DFT results

## C11H11Br2N2Sb [P21/m]
r2SCAN+rVV10 results
ΔH$_f$: -0.1 eV atom⁻¹

## AlLiRb$_2$Br$_6$ [P-3m1]
r2SCAN+rVV10 results
ΔH$_f$: -1.7 eV atom⁻¹

## PuSc$_6$O$_{12}$ [R-3]
r²SCAN results
ΔH$_f$: -3.6 eV atom⁻¹

## SnFrSe$_2$S [P-1]
r2SCAN+rVV10 results
ΔH$_f$: -0.8 eV atom⁻¹

## Rb2BaPu3O12 [R-3m]
r²SCAN results
ΔH$_f$: -2.6 eV atom⁻¹

## C32H34N4O2 [P-1]
r2SCAN+rVV10 results
ΔH$_f$: 0.0 eV atom⁻¹

## SnMg$_4$Ba$_2$Ge$_3$ [P-4m2]
r²SCAN results
ΔH$_f$: -0.5 eV atom⁻¹

## CdY$_2$Ge$_2$ [P4/mbm]
r²SCAN results
ΔH$_f$: -0.8 eV atom⁻¹

## SnCo$_2$Ge [P2$_1$/c]
r²SCAN results
ΔH$_f$: 0.0 eV atom⁻¹

## Rh$_2$LaCa [P4/mmm]
r²SCAN results
ΔH$_f$: -0.5 eV atom⁻¹

## AuFeY$_4$ [C2/c]
r²SCAN results
ΔH$_f$: -0.2 eV atom⁻¹

## YSrSb [I4/mmm]
r2SCAN+rVV10 results
ΔH$_f$: -1.0 eV atom⁻¹